Formula & Space group & Case & Method & Calculated widest gap near the Fermi level [eV] & Calculated gap between filled and empty levels [eV] & experiment \\
\hline
pyrochlore Ca₂Nb₂O₇ & - & - & AK13 & 1.614 & 1.614 & Ca2Nb2O7 (phase not stated): band gap 4.3 eV (powder) \\
KNa₂Ag₃P₂ & R3̄m, no. 166 & neutral point defect Hᵢ, cell size N_atoms = 32 & r2SCAN meta-GGA & 0.683 & 0.000 & - \\